First-principles data

[r²SCAN] amorphous InGaZnO4 of low density (4.75 g/cm³), O atom (neighbours Ga at 1.84 Å (which has 3 O), In at 2.12 Å (5 O), In at 2.13 Å (6 O); 2.94 Å from the defect) at an O vacancy (charge 0; the missing O was bonded to 2 Ga and 1 Zn; nearest metals Zn at 1.3 Å, Ga at 1.6 Å, Ga at 1.7 Å, Ga at 3.5 Å and In at 3.8 Å) (remark: not checked against measurements; a learned potential made the glass; with the core hole its sign may differ): initial-state contribution to the O 1s binding energy shift from the average over O atoms in the defect-free film = 0.02 eV, O 1s BE shift (initial state only, same atom, defective minus pristine) = 0.16 eV